Computed values

We ran r2SCAN on USiSe (#139) and found that its volume per atom is 21.7 Å³ per atom.
We ran r2SCAN+U on sarcopside-type Ni3P2O8 (#14) and found that its incompressibility is 113 GPa.
When Hg4Y3Na2K (#129) is calculated with r2SCAN+rVV10, the shear modulus of elasticity is 8 GPa and the modulus of elasticity is 19 GPa.
We ran r2SCAN on Al11Mo14B14 (#65) and found that its mass density is 6.70 g/cm^3, its energy above the convex hull of competing phases is 32 meV/atom, its E_coh per atom is 5.70 eV per atom and its density of states at the Fermi level is 0.28 per eV per atom.
Measurements on ZnO (P63mc) find a band gap of 3.2 eV (bulk). Measurements on ZnO (zincite, P63mc) find a density of 5.68 g/cm³ (from specific gravity). We ran HSE06 on ZnO (#220) and found that its calculated direct band gap is 2.14 eV, its mass density is 5.91 g/cm^3 and its energy above the convex hull of competing phases is 157 meV/atom.
When a neutral zinc-site vacancy in Be3Zn22S24 (#1) (in the zinc-rich limit) is calculated with r2SCAN, the energy of formation is 0.22 eV.
When Mg2Ca3As2Te2 (#166) is calculated with diffusion Monte Carlo on cohesion (with LDA's fixed nodes), the E_coh (DMC) is 3.69 eV per atom.
We ran r2SCAN on Y8ON7 (#225) and found that its enthalpy of formation is -2.15 eV per atom.
We ran r2SCAN on the (001) facet of Pd9Mn2Br (#115) and found that its electron work function is 5.24 eV.
We ran r2SCAN+rVV10 on the (100) surface of CdS2 (P21/c) and found that its ionization energy is 5.24 eV.
When the (011) facet of SnIr18Ni8 (#71) (treated as non-magnetic) is calculated with r2SCAN, the E_surf is 2.08 J m⁻².
We ran r2SCAN on GaInS2 (#140) and found that its magnetic moment is 0.00 μ_B/atom.
We ran HSE06 on CdHg3Te4 (#215) and found that its calculated bandgap is 0.33 eV.
We ran r2SCAN on the (100) surface of cubic Zr2C (Fd-3m) and found that its E_surf is 1.84 J m⁻².
We ran r2SCAN on a helium interstitial defect in Nb2Zr3Ge3 (#193) and found that its Eb of one added He atom is -2.12 eV, its relaxation volume of one He interstitial is 4.5 Å³ and its total magnetic moment of the cell with one extra He atom relative to the pristine cell is 0.00 μ_B.
When the (10-14) facet of ScRbTeSe (#160) is calculated with r2SCAN+rVV10, the E_surf is 0.36 J m⁻².
When Rb2HgCd2Te4 (Ima2) is calculated with r2SCAN+rVV10, the magnetic moment is 0.00 μ_B/atom.
We ran r2SCAN on WTaRbO6 (#62) and found that its mass density is 6.15 g/cm^3 and its E_coh per atom is 6.32 eV per atom.
When VAlBeO4 (#91) is calculated with HSE06, the calculated direct band gap is 1.81 eV.
We ran r2SCAN on Sn2Ca3O7 (#36) and found that its volume per atom is 13.0 Å³ per atom.
When a neutral bismuth-site vacancy in MnBi2Se4 (#12) (in the bismuth-rich limit) is calculated with r2SCAN+rVV10, the energy of formation is 2.37 eV.
When the (001) facet of HfScTlSe4 (#62) is calculated with the study of adsorption in HSE06 (starting from r2SCAN's structures), the E_ads of CO (HSE06) is -0.43 eV.
We ran r2SCAN+rVV10 on CsGe3P3 (#12) and found that its enthalpy of formation is -0.25 eV per atom.
When TiWCo6 (Fm-3m) is calculated with r2SCAN, the magnetic moment is 0.46 μ_B/atom.
When Th3Na2Ge3 (#193) is calculated with r2SCAN+rVV10, the incompressibility is 65 GPa.
When ScBiO3 (#161) is calculated with r2SCAN, the mass density is 7.27 g/cm^3, the energy above the convex hull of competing phases is 27 meV/atom and the E_coh per atom is 5.51 eV per atom.
When P on S's site in CuGaSnS4 (I-4) is calculated with r2SCAN, against HSE06's band edges, the donor level below the CBM is 1.73 eV, the acceptor ionization energy is 1.15 eV and the ionisation energy of the defect's deepest level with respect to the closer band edge is 0.94 eV.
We ran r2SCAN on the (121) facet of Ir2La2O7 (#74) and found that its E_surf is 1.31 J m⁻².
When Mg2SiO4 (#51) is calculated with DD-r2SCANH, the minimum direct energy gap less the fundamental gap with the dielectric-dependent hybrid DD-r²SCANH is 0.00 eV.
We ran r2SCAN on Zn5MgO6 (#8) and found that its enthalpy of formation is -1.83 eV per atom.
When BiCdSbO6 (P312) is calculated with r2SCAN+rVV10, the incompressibility is 123 GPa.
When CsCl-type MnHg (Pm-3m) is calculated with r2SCAN, the magnetic moment is 0.00 μ_B/atom.